DFT results

| Compound | Symmetry | Method | Result |
|---|---|---|---|
| CaN6 | P21/m | vdW-DF3-opt2 | volume 12.7 Å³ per atom |
| HfNa$_{2}$Cs$_{2}$Se$_{4}$ | C222 | MN15-L | mean electron effective mass 0.52 electron masses |